Calculations on a CuInP2S6-type monolayer of AgBiP2Se6 in its polar form (the polar form is taken with its dipole pointing up, in an applied vertical field D/ε0, positive upward, atoms held fixed, steps are vacuum above minus below, without the applied field's own drop) with r²SCAN+rVV10 (remark: not checked against measurements) yield an electrostatic potential step at 2 V/nm of 1192.8 mV.

With HSE06, we obtain for a vacant N site near the interface of SiO2 on both polar faces of Al0.25Ga0.75N (d = 5.8 Å from interface 2 into Al0.25Ga0.75N, (000-1) N-face of Al0.25Ga0.75N abutting SiO2, NN: 2 Al + 2 Ga) (remark: one site in one model; includes a wider rearrangement of the stack; not converged with the cell's size; an unsure charge correction; this method missed its lab check) an effective correlation energy U (charge +2) of -0.19 eV.

With HSE06 ΔSCF on r²SCAN+rVV10 geometries, we obtain for a Si atom (in Cl3Si; bonded to 3 Cl, and to O of the surface) of reacted SiCl4 (split into Cl3Si (on La and O) and Cl (on La)) on clean hexagonal La2O3(0001) (surface coverage 0.83 nm⁻²) (remark: its lab check passed, but had no case like this; other products may be lower; a little less sure, as it converged slowly) a core-level Si 2p3/2 binding energy (from the vacuum level of the adsorbate-free surface, calibrated to one measured line) of 108.32 eV.

With TASK, we obtain for an N dangling bond (backed by three Ga) with O in place of the N near the interface of Si3N4 on the polar faces of GaN (1.1 Å into the GaN from interface 2, the N face, (000-1), of GaN against Si3N4) (remark: one site in one model; shallow levels aren't counted; the carrier is trapped on other atoms nearby) a stable charge with the Fermi level at the VBM of GaN of 1 e and a stable charge with the Fermi level at the CBM of GaN of 0.00 e.

With HSE06, we obtain for the C_{O}–La_{Zr} center in baddeleyite (ZrO2) (lowest-energy configuration for each charge state) (remark: not checked against measurements) a lowest principal value of the elastic dipole (positive if it expands the crystal) (charge -1, Fermi level at the valence band top) of 18.8 eV, a middle principal value of the elastic dipole (positive if it expands the crystal) (charge -1, Fermi level at the valence band top) of 21.2 eV and a highest principal value of the elastic dipole (positive if it expands the crystal) (charge -1, Fermi level at the valence band top) of 29.6 eV.

Calculations on Li on Ga's site next to interstitial F in wurtzite GaN [P63mc] (net spin 1 μB at charge -2 and 0 μB at charge -3) with HISS (remark: the pair isn't bound at some charges) yield a mass-weighted displacement ΔQ between the charge states (-2/-3) of 2.58 amu^½ Å and a largest displacement of an atom between the charge states (-2/-3) of 0.36 Å.

With CCSD(T)//ωB97X-D3(BJ), we obtain for gaseous Co(NO) (name: nitrosylcobalt) (remark: not checked against measurements; a ground state's spin is unsure; lacks the spin-orbit correction) a vertical electron affinity of 1.31 eV.

With r²SCAN ΔSCF on r²SCAN+rVV10 geometries, we obtain for an N atom (bonded to N, and to N and Si of the surface) of intact adsorbed N2O on pristine (0001) facet of β-phase Si3N4 (surface coverage 0.67 nm⁻²) (remark: its lab check passed, but had no case like this; the surface is metastable, as it has a lower form) an initial-state part of the N 1s shift (relative to the substrate's own line) of 4.64 eV.

Calculations on a free-standing 1.14 nm thick (110) film of WSi2 [I4/mmm] (5 atomic layers, with 5.6 Cl atoms/nm² adsorbed in an ordered layer on the top face) with r2SCAN yield a density of states at the Fermi level (per atom of the conductor) of 0.506 states/(eV atom).

Calculations on the reaction Pt(MeCp)(CH3)2* → Pt(CH3)2* + (MeCp)* on Si-terminated PtSi(011) (axes b < a < c) with harmonic transition-state theory on r²SCAN+rVV10//rev-vdW-DF2 (remark: the same calculation in rev-vdW-DF2 missed its lab check on barriers; a pose with a barely broken bond is lower) yield a log10 of the backward rate constant in s⁻¹ (300 °C, per site at unit coverages) of 2.2.

With rev-vdW-DF2, we obtain for F/Mo3Si(110) with Si termination, F present as an atomic layer (10.3 F/nm²) (remark: this method missed its lab check on pure metals; metastable, as a structure with another adatom moved lies lower) a mean adsorption energy per F atom (F taken from gaseous HF minus ½ H2, negative if exothermic) of -0.97 eV.

Calculations on layered hexagonal (held flat) Al0.67Sc0.33N with Zn on 2.08% of the cation sites and Hf on 2.08% of the cation sites (stress-free, one quasi-random Al30Sc16HfZnN48 cell) with r2SCAN (remark: not checked against measurements) yield an energy relative to the wurtzite phase of 78.2 meV per formula unit.